r2SCAN+rVV10 predicts that monoclinic ZrTiTe4 in C2/m has a wavelength at the reflectance minimum of 520 nm and a R_min at the reflectivity dip of 30 %.

r2SCAN+rVV10 shifted to the HSE06 gap gives tetragonal Sr2CaAsCl3 in P4/mmm a zero-frequency electronic refractive index of 2.01, a clamped-ion dielectric permittivity ε(∞) of 4.05, a refractive index n (λ = 589 nm) of 2.19, a static electronic birefringence of 0.038, a birefringence value (Δn) at λ = 589 nm of 0.082 and a direct-transition absorption onset at α = 1 × 10⁴ cm⁻¹ of 2.40 eV.

DFT (r2SCAN) predicts that monoclinic BaLa8Ir4 in C2/m has a distance between the nearest lanthanum and iridium atoms of 2.88 angstrom and a distance between the nearest barium and lanthanum atoms of 4.27 angstrom.

r2SCAN+rVV10 shifted to the HSE06 gap predicts that monoclinic KZnInBr4 in P21/m has a zero-frequency electronic refractive index of 1.95, a clamped-ion dielectric permittivity ε(∞) of 3.81, a refractive index n (λ = 589 nm) of 2.02, a static electronic birefringence of 0.072, a birefringence value (Δn) at λ = 589 nm of 0.086 and an Abbe number V_d of 18.

DFT (r2SCAN) gives orthorhombic CaMgAgZn2 in Imm2 a Ca-3d N(E_F) per eV per Ca atom of 0.75, an Ag-4d N(E_F) per eV per Ag atom of 0.034 and a Zn-3d N(E_F) per eV per Zn atom of 0.006.

DFT (r2SCAN) predicts that Tl5IF8 in I-4 has a formation energy per atom of -1.78 eV atom⁻¹.

DFT (r2SCAN) gives tetragonal Ta4Nb5Ru in P4/mmm an electronic DOS at the Fermi energy of 1.02 per eV per atom.

DFT (r2SCAN) predicts that rhombohedral SrIrAs2 in R-3m has an average QTAIM atomic volume of Sr of 18.5 Å3, an average QTAIM atomic volume of Ir of 21.8 Å3 and an average QTAIM atomic volume of As of 22.2 Å3.

DFT (r2SCAN) gives orthorhombic LiCaP in Pnma a Li-site V_zz of -0.039 ×10²¹ V/m², a Li quadrupolar asymmetry parameter η_Q of 0.79, a Li NQCC (absolute value) of 0.038 MHz, a highest pure quadrupole resonance frequency of lithium of 0.021 MHz, a Ca-site V_zz of 1.70 ×10²¹ V/m² and a Ca quadrupolar asymmetry parameter η_Q of 0.15.

DFT (r2SCAN) gives orthorhombic Ba3Ga2GeSi in Imm2 (remark: metallic, and in good metals electrons carry most of the heat) a bulk/shear modulus ratio of 1.53, a longitudinal wave velocity of 3.73 km s⁻¹, a sound velocity v_T (shear mode) of 2.20 km s⁻¹, an average speed of sound of 2.44 km s⁻¹, a θ_D of 232 K and a κ_L,min of 0.46 W m-1 K-1.

r2SCAN+U+rVV10 gives orthorhombic LiTl2VCl5 in Cmc21 a magnetization M of 0.33 μB per atom.

DFT (r2SCAN) predicts that hexagonal Zr2NiSb2 in P63/mmc has an atomic volume of 20.8 A^3/atom.

r2SCAN+rVV10 shifted to the HSE06 gap gives rhombohedral Cs3AuS2 in R-3c a direct-transition absorption onset at α = 1 × 10⁴ cm⁻¹ of 3.62 eV, a calculated energy difference ΔE (absorption onset minus band gap) of 0.41 eV, a direct-transition absorption onset at α = 10 × 10⁴ cm⁻¹ of 3.90 eV, a coefficient of direct absorption for 589 nm light of 0.00 per μm and a maximum theoretical PV efficiency for a 0.5-micrometer-thick absorber (direct absorption only) of 0.9 %.

DFT (r2SCAN) predicts that orthorhombic Ta3NbMo8 in Immm has a bulk modulus B_0 of 250 GPa.

DFT (r2SCAN) predicts that Ir12In2Si7 in P-6 has an electronic DOS at the Fermi energy of 0.35 per eV per atom.

DFT (r2SCAN) predicts that monoclinic KTlF2 in P21/m has an energy separation between the two highest valence bands of 0.08 eV.